| crystal | space group | case | expt. | method | remark | result |
|---|---|---|---|---|---|---|
| Ge$_3$Bi$_2$S$_6$ | R3m | neutral V$_\text{S}$ (site 1 of 6), 33 atoms per supercell | - | HSE06 | - | DOS near E$_F$ (about ±0.4 eV) 0.168 states/eV per atom |
| Hf$_5$ScC$_6$(010) surface | C2/m | film 9.8 angstroms in thickness | - | EV93 | - | WF 3.16 eV |
| Ir$_2$UGe$_2$(100) surface | P4/nmm | film 4.1 angstroms in thickness | - | r2SCAN | not the ground state | DOS near E$_F$ (about ±0.2 eV) 0.555 states/eV per atom; spin polarisation in the vicinity of the Fermi level 16.84 %; max. atomic spin moment m$_s$ 2.066 Bohr magnetons |
| Sn$_3$Ge$_4$Si$_5$ | Pm | Pb$_\text{Si}$ (site 3 of 5), 1 in every 10 substituted | - | r2SCAN+rVV10 | - | energy of substitution 0.71 eV |
| V2Al3 | C2/m | neutral Al vacancy (14-fold site), 30-atom cell, V-rich | - | LDA | doubtful: it includes the strain energy of another functional's geometry | formation energy E$_f$ 2.49 eV |
| alpha-BiSeO$_3$Cl | - | neutral V$_\text{Se}$, 24 atoms per supercell | - | r2SCAN | - | avg. 1NN radial relaxation around the defect (+ outward, − inward) -0.771 angstrom; maximum atomic displacement in the host lattice 2.215 angstrom |
| FeNi(100) surface | P4/nmm | film 6.1 angstroms in thickness | - | CHGNet 0.3.0 (machine-learned potential) | - | specific surface energy 1.76 J/m^2 |
| SrHfB2C2 | P-3m1 | (11-20) surface, 5.9 Å film | - | r2SCAN | - | specific surface energy 1.07 J/m^2 |
| CrSc$_2$O$_6$ | I$\bar{4}$2m | - | - | HSE06 | - | absorption edge at α = 10 μm⁻¹ 3.764 eV; reflectance at 589 nm 16.71 %; refractive index at a wavelength of 589 nm 2.383; extinction coefficient at 589 nm 0.000; refractive index at a wavelength of 193 nm 2.198; extinction coefficient at 193 nm 0.946 |
| Ta2Nb4C3 | Cm | Mo substituting for Nb (site 4 of 4), 1 in 12 | - | MS0 | doubtful: it includes the strain energy of another functional's geometry | energy of substitution 0.68 eV |
| CrLaP$_2$O$_8$ | P$\bar{3}$ | Ge$_\text{P}$, 1 in every 6 substituted | - | r2SCAN | - | energy of substitution 4.76 eV |
| Hf$_2$Se$_3$Te | Pm | nanosheet, 2-layer | - | PBEsol | doubtful | WF 4.97 eV |
| AlFe$_2$Ta | P4/mmm | neutral Ta$_\text{Al}$, 32-atom cell, chemical potentials of the pure elements | - | OFR2 | doubtful: it includes the strain energy of another functional's geometry | formation energy E$_f$ 1.01 eV |
| ζ′-SnAu$_5$ | - | W$_\text{Au}$ (next to 9 Au and 3 Sn), 1 in every 20 substituted | - | r2SCAN | - | DOS near E$_F$ (about ±0.4 eV) 0.350 states/eV per atom |
| akimotoite (MgSiO$_3$) | - | C$_\text{O}$, 1 in every 42 substituted | undoped MgSiO3 (enstatite, Pbca): band gap 8.8 eV (300 K, normal-incidence specular reflectance) | DSH | - | theoretical maximum gap around the Fermi energy 5.208 eV; theoretical highest occupied to lowest unoccupied eigenvalue gap 5.208 eV; total spin magnetic moment of the cell 2 Bohr magnetons; max. atomic spin moment m$_s$ 0.807 Bohr magnetons |
| Nb$_3$TeCl$_7$ | P$\bar{3}$m1 | nanosheet, 2-layer | - | vdW-DF2 | - | E$_{vac}$ − E$_{VBM}$ 5.57 eV |
| AgInSe2O8 | C2/m | - | - | RS-DDH | - | theoretical maximum gap around the Fermi energy 4.498 eV; theoretical highest occupied to lowest unoccupied eigenvalue gap 4.498 eV |
| GaAuSc | P6$_3$/mmc | - | - | PBEsol | - | bulk modulus 110 GPa |
| HfVS2Se2 | Cm | - | - | PBEsol+SOC | - | theoretical E$_{gap}$ 0.00 eV |
| Mg4Pt5Sn6 | Cm | neutral Pt vacancy (site 1 of 5), 45-atom cell | - | PBEsol | - | DOS near E$_F$ (about ±0.4 eV) 0.391 states/eV per atom |
| Ca2H3Cl | P-3m1 | - | - | sX-LDA | - | theoretical E$_{gap}$ 2.08 eV |
| Sr2Cu2SSeF2 | P4mm | neutral F vacancy, 32-atom cell | - | HSE06 | - | theoretical maximum gap around the Fermi energy 1.048 eV; theoretical highest occupied to lowest unoccupied eigenvalue gap 0.733 eV; total spin magnetic moment of the cell 1 Bohr magnetons; max. atomic spin moment m$_s$ 0.033 Bohr magnetons |
| Hf$_2$N$_2$O(010) surface | P2$_1$/m | film 6.8 angstroms in thickness | - | HISS | - | electron affinity 1.74 eV |
| Al$_2$CuCoRu$_2$(110) surface | P4/mmm | film 4.1 angstroms in thickness | - | PBEsol | - | magnetic moment 0.31 μ_B/atom |